Calculated properties

Formula; Space group; Case; measured; Functional; Remark; ⟨mh*⟩ (HSE06) [mₑ]
CdBe4Te5; I-4m2; -; -; HSE06 with spin-orbit coupling where it matters, averaged at 300 K, over all directions; -; 0.45
BaCuS3Sc; Cmcm, orthorhombic; -; -; HSE06 with spin-orbit coupling where it matters, averaged at 300 K, over all directions; -; 0.75
Se3Tb2; Pnma, orthorhombic; -; -; HSE06 with spin-orbit coupling where it matters, averaged at 300 K, over all directions; without spin-orbit coupling; 0.57
CuCdAlS3; C2221; carriers: holes; -; HSE06 with spin-orbit coupling where it matters, averaged at 300 K, over all directions; -; 1.94
AlSb; F-43m, cubic; -; hole mass = 0.4 m_e (zincblende, 300 K); HSE06 with spin-orbit coupling where it matters, averaged at 300 K, over all directions; -; 0.38
Cu2Se2SnTe2Zn; C2, monoclinic; carriers: holes; -; HSE06 with spin-orbit coupling where it matters, averaged at 300 K, over all directions; -; 0.36
BaCuErS3; Cmcm, orthorhombic; -; -; HSE06 with spin-orbit coupling where it matters, averaged at 300 K, over all directions; without spin-orbit coupling; 0.86
Ag3ZnF6; P21/c; -; -; HSE06 with spin-orbit coupling where it matters, averaged at 300 K, over all directions; without spin-orbit coupling; 26.65
Ag2GeTe4Zn; I-4, tetragonal; -; -; HSE06 with spin-orbit coupling where it matters, averaged at 300 K, over all directions; -; 0.34
orthorhombic N4Zr3; -; -; -; HSE06 with spin-orbit coupling where it matters, averaged at 300 K, over all directions; -; 0.80
ordered Hg0.25Cd0.75S; P-43m, cubic; -; -; HSE06 with spin-orbit coupling where it matters, averaged at 300 K, over all directions; -; 0.90
sulvanite-type Cu3NbSe4; -; -; -; HSE06 with spin-orbit coupling where it matters, averaged at 300 K, over all directions; -; 0.73
HfN4Zr2; Pnma, orthorhombic; carriers: holes; -; HSE06 with spin-orbit coupling where it matters, averaged at 300 K, over all directions; -; 0.79
w-AlN; -; -; -; HSE06 with spin-orbit coupling where it matters, averaged at 300 K, over all directions; -; 0.95
Cu3SbTe3; R-3; -; -; HSE06 with spin-orbit coupling where it matters, averaged at 300 K, over all directions; -; 0.41
Cu2ZnSiS4; Pc; -; -; HSE06 with spin-orbit coupling where it matters, averaged at 300 K, over all directions; -; 1.49
wurtzite-stannite CdCu2S4Si; -; -; -; HSE06 with spin-orbit coupling where it matters, averaged at 300 K, over all directions; -; 1.04
Ag2P2Si; I-42d, tetragonal; -; -; HSE06 with spin-orbit coupling where it matters, averaged at 300 K, over all directions; -; 0.28
AsGe2Mg2P3; C2, monoclinic; -; -; HSE06 with spin-orbit coupling where it matters, averaged at 300 K, over all directions; -; 0.44
Ga4Sb2SnTe; I-42m, tetragonal; -; -; HSE06 with spin-orbit coupling where it matters, averaged at 300 K, over all directions; -; 0.33
Cd2SnSiP4; I-4; -; -; HSE06 with spin-orbit coupling where it matters, averaged at 300 K, over all directions; -; 0.60
Ga2MgN4Sn; I-42m, tetragonal; -; -; HSE06 with spin-orbit coupling where it matters, averaged at 300 K, over all directions; -; 1.11
GeSiTe3; P21/c; carriers: holes; -; HSE06 with spin-orbit coupling where it matters, averaged at 300 K, over all directions; -; 1.35
AlCdCuTe3; Cm, monoclinic; -; -; HSE06 with spin-orbit coupling where it matters, averaged at 300 K, over all directions; -; 0.38
Ag2CdSiTe2S2; C2; -; -; HSE06 with spin-orbit coupling where it matters, averaged at 300 K, over all directions; -; 0.79
Cu2GeS2Te; Imm2, orthorhombic; -; -; HSE06 with spin-orbit coupling where it matters, averaged at 300 K, over all directions; -; 0.43
Ga2SiTe; I-42d, tetragonal; -; -; HSE06 with spin-orbit coupling where it matters, averaged at 300 K, over all directions; -; 0.35
MgS3Zn2; Cmc2_1, orthorhombic; -; -; HSE06 with spin-orbit coupling where it matters, averaged at 300 K, over all directions; -; 1.39
AsP3Si2Zn2; C2, monoclinic; -; -; HSE06 with spin-orbit coupling where it matters, averaged at 300 K, over all directions; -; 0.42
Al2As3Ga; Cc, monoclinic; -; -; HSE06 with spin-orbit coupling where it matters, averaged at 300 K, over all directions; -; 0.50
BeHg2Te3; Cmc2_1, orthorhombic; -; -; HSE06 with spin-orbit coupling where it matters, averaged at 300 K, over all directions; -; 0.34
monoclinic Cu2GeS3; Cc, monoclinic; -; -; HSE06 with spin-orbit coupling where it matters, averaged at 300 K, over all directions; -; 0.61